First-principles data

[r2SCAN+rVV10] Zn2KCsCl6 (space group #15): me* (7° from [001]) = 0.41 m₀, mn* at 7° to the bc-plane normal = 0.53 m₀, electron mass parallel to the b-axis = 0.60 m₀
[r²SCAN] K2TiHF7 (space group P21/m): volume per atom = 14.5 Å3/atom
[r²SCAN] RuSrN3 (space group #10): imaginary part of the dielectric constant due to interband transitions at 0.5 eV = 32, imaginary part of the dielectric constant due to interband transitions at 0.75 eV = 35, imaginary part of the dielectric constant due to interband transitions at 1 eV = 22, imaginary part of the dielectric constant due to interband transitions at 1.25 eV = 21, imaginary part of the dielectric constant due to interband transitions at 1.5 eV = 19, imaginary part of the dielectric constant due to interband transitions at 2 eV = 14
[r²SCAN] ZnZr5Si3 (space group #193): imaginary part of the dielectric constant due to interband transitions at 3 eV = 14, imaginary part of the dielectric constant due to interband transitions at 5 eV = 11
[r2SCAN+rVV10] Sn2BaGeBr8 (space group #10): minimum Ge–Br interatomic distance = 2.79 Å, minimum Sn–Br interatomic distance = 2.96 Å, minimum Ba–Br interatomic distance = 3.17 Å
[r2SCAN+rVV10] ZnY4Te3 (space group #65): ħω_p (intraband, unscreened) = 2.48 eV, lowest bare plasma energy over all polarisations = 2.23 eV, lowest plasmon energy ħω_pl = 15.38 eV, percentage of solar radiation absorbed by an opaque slab = 57 %, visible light transmittance of a 10 nm film = 55 %, energy width ΔE of the hyperbolic window = 0.00 eV
[r²SCAN] BaZn2B2O6 (space group #2): bulk modulus B = 79 GPa
[r²SCAN] Ni14TaMg (space group #123): total spin magnetic moment with spin-orbit coupling = 7.03 μB per formula unit